## tetragonal Mg1 Nb1 Ti2 (P4/mmm, no. 123)
optB88-vdW results
D(E) averaged from about 0.2 eV below to about 0.2 eV above EF: 1.291 states/eV per atom
average band velocity magnitude at EF: 2.613 10⁵ m/s

## tetragonal Co4 Rh1 (I4/mmm, no. 139), (1 1 0) face, slab thickness = 5.4 Å
r²SCAN results
D(E) averaged from about 0.2 eV below to about 0.2 eV above EF: 0.804 states/eV per atom
spin polarization near the Fermi level: -60.94 %
maximum site-projected spin moment: 2.156 μB